DFT results

MACE-MPA-0 (machine-learned potential) run on BaMgGa4 in Pmmm finished: softest optical mode frequency at q = 0 (negative if unstable) = 25.92 cm-1
PBEsol run on Sr2SbCl in P3m1 finished: softest optical mode frequency at q = 0 (negative if unstable) = 76.29 cm-1
MACE-MPA-0 (machine-learned potential) run on Sc2YAlO6 in Cm finished: softest optical mode frequency at q = 0 (negative if unstable) = 102.6 cm-1
MACE-MPA-0 (machine-learned potential) run on V3Mn3Ga2N2 in P-4m2 finished: softest optical mode frequency at q = 0 (negative if unstable) = 101.9 cm-1
PBE run on ZnSiN2 in P3m1, (11-20) biaxial strain, ε_∥ = +3%, ε_⊥ = 0 finished: softest optical mode frequency at q = 0 (negative if unstable) = 164.6 cm-1
PET-OMAD-S (machine-learned potential) run on TaNbN2 in P-6 finished: softest optical mode frequency at q = 0 (negative if unstable) = 158.3 cm-1
PBEsol run on Ga2AlAs3 in Imm2, under biaxial strain of -0.8% in the (001) plane finished: softest optical mode frequency at q = 0 (negative if unstable) = 72.98 cm-1
PET-OMAD-S (machine-learned potential) run on Sb2Se2Te, ultrathin sheet finished: softest optical mode frequency at q = 0 (negative if unstable) = 45.86 cm-1
PET-OMat-S (machine-learned potential) run on InSb-I, under biaxial strain of +1.5% in the (001) plane finished: softest optical mode frequency at q = 0 (negative if unstable) = 156.4 cm-1
Tersoff (force field) run on wurtzite SiGe in P63mc, +1% uniaxial strain along [1-100] finished: softest optical mode frequency at q = 0 (negative if unstable) = 124.8 cm-1
PBEsol run on In3GaN4 in P3m1 finished: softest optical mode frequency at q = 0 (negative if unstable) = 63.40 cm-1
LDA run on Al3PAsSb in P3m1 finished: softest optical mode frequency at q = 0 (negative if unstable) = 55.62 cm-1
PBE run on Ga6As2PSb3 in P31m finished: softest optical mode frequency at q = 0 (negative if unstable) = 47.16 cm-1
SevenNet-l3i5 (machine-learned potential) run on Sc4In3N7 in C2/m finished: softest optical mode frequency at q = 0 (negative if unstable) = 131.1 cm-1
r²SCAN run on Ti2O3 in R-3c finished: softest optical mode frequency at q = 0 (negative if unstable) = 215.3 cm-1
LDA run on Bi2SbSe3 in P3m1 finished: softest optical mode frequency at q = 0 (negative if unstable) = 21.14 cm-1
MACE-MPA-0 (machine-learned potential) run on CoNiAl2 in Fm-3m finished: softest optical mode frequency at q = 0 (negative if unstable) = 190.0 cm-1
LDA run on InAl2As2Sb in Imm2 finished: softest optical mode frequency at q = 0 (negative if unstable) = 53.75 cm-1
r2SCAN+rVV10 run on black As, P = 2 GPa (remark: doubtful: it relaxed to a cell whose proportions differ from the given one's by over 8%) finished: softest optical mode frequency at q = 0 (negative if unstable) = 36.00 cm-1
PBE+D3(BJ) run on ScCl3 in R-3, (0001) biaxial strain, ε_∥ = +4.5%, ε_⊥ = 0 finished: softest optical mode frequency at q = 0 (negative if unstable) = 70.97 cm-1
PBEsol run on ZrGeO4 in Cmmm, on the lattice of TiGeO4 finished: softest optical mode frequency at q = 0 (negative if unstable) = -114.0 cm-1, average electronic part of the relative permittivity = 4.686, long-wavelength index of refraction (isotropic average) = 2.165
PBE run on LiHgP in F-43m finished: softest optical mode frequency at q = 0 (negative if unstable) = 141.0 cm-1
PBE run on pyrite-type MgTe2, under biaxial strain of -1.5% in the (111) plane finished: softest optical mode frequency at q = 0 (negative if unstable) = 55.35 cm-1
PBE run on GeSi5C6 in P3m1 finished: softest optical mode frequency at q = 0 (negative if unstable) = 120.4 cm-1, average electronic part of the relative permittivity = 7.251, long-wavelength index of refraction (isotropic average) = 2.693, linear birefringence (e-ray index minus o-ray index) = 0.052